Calculated properties

We ran r2SCAN+U on CuNi2AsO6 (R3) and found that its bulk over shear modulus is 2.18, its longitudinal sound speed is 7.21 km/s, its transverse sound speed is 3.85 km/s, its mean sound speed is 4.30 km/s, its Debye temperature is 603 K and its minimum lattice thermal conductivity is 1.8 W/(m K).

We ran r2SCAN+U on trigonal BaCaNiF6 (P-31c) and found that its bulk over shear modulus is 3.00, its longitudinal sound speed is 4.77 km/s, its transverse sound speed is 2.29 km/s, its mean sound speed is 2.58 km/s, its Debye temperature is 300 K and its minimum lattice thermal conductivity is 0.79 W/(m K).

When tetragonal Hg3BeS4 (I-42m) is calculated with r²SCAN, the bulk over shear modulus is 3.00, the longitudinal sound speed is 3.76 km/s, the transverse sound speed is 1.81 km/s, the mean sound speed is 2.03 km/s, the Debye temperature is 214 K and the minimum lattice thermal conductivity is 0.52 W/(m K).

We ran r²SCAN on orthorhombic Sc3AsN (Cmcm) (remark: metallic, and in good metals electrons carry most of the heat) and found that its bulk over shear modulus is 1.39, its longitudinal sound speed is 7.22 km/s, its transverse sound speed is 4.38 km/s, its mean sound speed is 4.84 km/s, its Debye temperature is 566 K and its minimum lattice thermal conductivity is 1.4 W/(m K).

We ran r²SCAN on orthorhombic Ca4Ni3Cu (Pmm2) (remark: metallic, and in good metals electrons carry most of the heat) and found that its bulk over shear modulus is 1.97, its longitudinal sound speed is 4.47 km/s, its transverse sound speed is 2.46 km/s, its mean sound speed is 2.74 km/s, its Debye temperature is 290 K and its minimum lattice thermal conductivity is 0.66 W/(m K).

When orthorhombic Cu4Au3 (Immm) is calculated with r²SCAN (remark: metallic, and in good metals electrons carry most of the heat), the bulk over shear modulus is 4.07, the longitudinal sound speed is 3.85 km/s, the transverse sound speed is 1.66 km/s, the mean sound speed is 1.87 km/s, the Debye temperature is 231 K and the minimum lattice thermal conductivity is 0.68 W/(m K).

When monoclinic Cu2NiGeO4 (P2/m) is calculated with r2SCAN+U, the bulk over shear modulus is 2.57, the longitudinal sound speed is 6.45 km/s, the transverse sound speed is 3.27 km/s, the mean sound speed is 3.66 km/s, the Debye temperature is 493 K and the minimum lattice thermal conductivity is 1.5 W/(m K).

When hexagonal LiPt (P-6m2) is calculated with r²SCAN (remark: metallic, and in good metals electrons carry most of the heat), the bulk over shear modulus is 2.27, the longitudinal sound speed is 4.03 km/s, the transverse sound speed is 2.12 km/s, the mean sound speed is 2.37 km/s, the Debye temperature is 296 K and the minimum lattice thermal conductivity is 0.81 W/(m K).

We ran r²SCAN on orthorhombic Mn3CoRu2As3 (Amm2) (remark: metallic, and in good metals electrons carry most of the heat) and found that its bulk over shear modulus is 2.31, its longitudinal sound speed is 5.32 km/s, its transverse sound speed is 2.79 km/s, its mean sound speed is 3.12 km/s, its Debye temperature is 384 K and its minimum lattice thermal conductivity is 1.0 W/(m K).

When orthorhombic Sr3P4 (Fdd2) is calculated with r2SCAN+rVV10, the bulk over shear modulus is 1.58, the longitudinal sound speed is 4.98 km/s, the transverse sound speed is 2.92 km/s, the mean sound speed is 3.24 km/s, the Debye temperature is 326 K and the minimum lattice thermal conductivity is 0.69 W/(m K).

We ran r²SCAN on orthorhombic LaCo5Si3 (Cmcm) (remark: metallic, and in good metals electrons carry most of the heat) and found that its bulk over shear modulus is 2.27, its longitudinal sound speed is 5.82 km/s, its transverse sound speed is 3.07 km/s, its mean sound speed is 3.43 km/s, its Debye temperature is 423 K and its minimum lattice thermal conductivity is 1.1 W/(m K).

When Ba2CuTe2F2 (P-4m2) is calculated with r2SCAN+rVV10 (remark: metallic, and in good metals electrons carry most of the heat), the bulk over shear modulus is 2.04, the longitudinal sound speed is 3.68 km/s, the transverse sound speed is 2.01 km/s, the mean sound speed is 2.24 km/s, the Debye temperature is 228 K and the minimum lattice thermal conductivity is 0.50 W/(m K).

When orthorhombic Pd6ZnIn5 (Immm) is calculated with r²SCAN (remark: metallic, and in good metals electrons carry most of the heat), the bulk over shear modulus is 3.89, the longitudinal sound speed is 4.16 km/s, the transverse sound speed is 1.82 km/s, the mean sound speed is 2.06 km/s, the Debye temperature is 239 K and the minimum lattice thermal conductivity is 0.66 W/(m K).

When Sr8MgIn2 (Immm) is calculated with r²SCAN (remark: metallic, and in good metals electrons carry most of the heat), the bulk over shear modulus is 1.57, the longitudinal sound speed is 3.09 km/s, the transverse sound speed is 1.81 km/s, the mean sound speed is 2.01 km/s, the Debye temperature is 172 K and the minimum lattice thermal conductivity is 0.31 W/(m K).

When monoclinic NaPbB5O9 (P2_1/c) is calculated with r²SCAN, the bulk over shear modulus is 1.35, the longitudinal sound speed is 4.21 km/s, the transverse sound speed is 2.57 km/s, the mean sound speed is 2.84 km/s, the Debye temperature is 379 K and the minimum lattice thermal conductivity is 1.0 W/(m K).

We ran r²SCAN on MgRhIn5 (P4/mmm) (remark: metallic, and in good metals electrons carry most of the heat) and found that its bulk over shear modulus is 7.13, its longitudinal sound speed is 3.20 km/s, its transverse sound speed is 1.10 km/s, its mean sound speed is 1.25 km/s, its Debye temperature is 132 K and its minimum lattice thermal conductivity is 0.38 W/(m K).

When orthorhombic SrCaZnBi2 (Cmc2_1) is calculated with r2SCAN+rVV10, the bulk over shear modulus is 1.54, the longitudinal sound speed is 3.27 km/s, the transverse sound speed is 1.93 km/s, the mean sound speed is 2.14 km/s, the Debye temperature is 203 K and the minimum lattice thermal conductivity is 0.40 W/(m K).

We ran r2SCAN+rVV10 on monoclinic Ca(NH3)(H5BN)2 (P2_1/c) and found that its bulk over shear modulus is 2.23, its longitudinal sound speed is 4.60 km/s, its transverse sound speed is 2.44 km/s, its mean sound speed is 2.72 km/s, its Debye temperature is 402 K and its minimum lattice thermal conductivity is 1.3 W/(m K).

We ran r²SCAN on triclinic Sr4HfZr3O12 (P-1) and found that its bulk over shear modulus is 1.77, its longitudinal sound speed is 6.89 km/s, its transverse sound speed is 3.91 km/s, its mean sound speed is 4.35 km/s, its Debye temperature is 539 K and its minimum lattice thermal conductivity is 1.4 W/(m K).

When tetragonal LaCu2GeP (P4/nmm) is calculated with r²SCAN (remark: metallic, and in good metals electrons carry most of the heat), the bulk over shear modulus is 1.90, the longitudinal sound speed is 5.10 km/s, the transverse sound speed is 2.84 km/s, the mean sound speed is 3.16 km/s, the Debye temperature is 364 K and the minimum lattice thermal conductivity is 0.90 W/(m K).

We ran r²SCAN on orthorhombic Lu3Ru (Pnma) (remark: metallic, and in good metals electrons carry most of the heat) and found that its bulk over shear modulus is 2.09, its longitudinal sound speed is 3.35 km/s, its transverse sound speed is 1.81 km/s, its mean sound speed is 2.02 km/s, its Debye temperature is 208 K and its minimum lattice thermal conductivity is 0.46 W/(m K).

When MoCoNi2 (I-4m2) is calculated with r²SCAN (remark: metallic, and in good metals electrons carry most of the heat), the bulk over shear modulus is 2.24, the longitudinal sound speed is 6.20 km/s, the transverse sound speed is 3.28 km/s, the mean sound speed is 3.67 km/s, the Debye temperature is 482 K and the minimum lattice thermal conductivity is 1.4 W/(m K).

When triclinic C14H24N6Rb2 (P-1) is calculated with r2SCAN+rVV10, the bulk over shear modulus is 2.01, the longitudinal sound speed is 3.82 km/s, the transverse sound speed is 2.09 km/s, the mean sound speed is 2.33 km/s, the Debye temperature is 336 K and the minimum lattice thermal conductivity is 1.0 W/(m K).

When monoclinic LiEuAsS3 (P2_1/c) is calculated with r²SCAN, the bulk over shear modulus is 1.64, the longitudinal sound speed is 4.01 km/s, the transverse sound speed is 2.32 km/s, the mean sound speed is 2.58 km/s, the Debye temperature is 275 K and the minimum lattice thermal conductivity is 0.62 W/(m K).

When tetragonal BaRhZn2In (P4/mmm) is calculated with r²SCAN (remark: metallic, and in good metals electrons carry most of the heat), the bulk over shear modulus is 2.37, the longitudinal sound speed is 3.96 km/s, the transverse sound speed is 2.06 km/s, the mean sound speed is 2.31 km/s, the Debye temperature is 236 K and the minimum lattice thermal conductivity is 0.53 W/(m K).

We ran r²SCAN on La4PdGa (C2/c) (remark: metallic, and in good metals electrons carry most of the heat) and found that its bulk over shear modulus is 2.07, its longitudinal sound speed is 2.68 km/s, its transverse sound speed is 1.45 km/s, its mean sound speed is 1.62 km/s, its Debye temperature is 157 K and its minimum lattice thermal conductivity is 0.33 W/(m K).

When hexagonal TaNiZn (P-62m) is calculated with r²SCAN (remark: metallic, and in good metals electrons carry most of the heat), the bulk over shear modulus is 2.28, the longitudinal sound speed is 5.01 km/s, the transverse sound speed is 2.64 km/s, the mean sound speed is 2.95 km/s, the Debye temperature is 367 K and the minimum lattice thermal conductivity is 1.0 W/(m K).

When monoclinic CoNb2(P2O7)3 (P2_1/c) is calculated with r2SCAN+U, the bulk over shear modulus is 0.85, the longitudinal sound speed is 5.53 km/s, the transverse sound speed is 3.75 km/s, the mean sound speed is 4.09 km/s, the Debye temperature is 514 K and the minimum lattice thermal conductivity is 1.3 W/(m K).

When triclinic Fe2Pd7Pt2 (P-1) is calculated with r²SCAN (remark: metallic, and in good metals electrons carry most of the heat), the bulk over shear modulus is 2.97, the longitudinal sound speed is 4.70 km/s, the transverse sound speed is 2.26 km/s, the mean sound speed is 2.55 km/s, the Debye temperature is 310 K and the minimum lattice thermal conductivity is 0.86 W/(m K).

We ran r²SCAN on trigonal Mg3AgAu2 (P-3m1) (remark: metallic, and in good metals electrons carry most of the heat) and found that its bulk over shear modulus is 2.63, its longitudinal sound speed is 3.75 km/s, its transverse sound speed is 1.88 km/s, its mean sound speed is 2.11 km/s, its Debye temperature is 242 K and its minimum lattice thermal conductivity is 0.62 W/(m K).

When orthorhombic Sr6CuZn5 (Cmmm) is calculated with r²SCAN (remark: metallic, and in good metals electrons carry most of the heat), the bulk over shear modulus is 1.63, the longitudinal sound speed is 3.45 km/s, the transverse sound speed is 2.00 km/s, the mean sound speed is 2.22 km/s, the Debye temperature is 216 K and the minimum lattice thermal conductivity is 0.44 W/(m K).

When tetragonal CoNiRh2 (I-4m2) is calculated with r²SCAN (remark: metallic, and in good metals electrons carry most of the heat), the bulk over shear modulus is 2.43, the longitudinal sound speed is 5.74 km/s, the transverse sound speed is 2.96 km/s, the mean sound speed is 3.31 km/s, the Debye temperature is 424 K and the minimum lattice thermal conductivity is 1.2 W/(m K).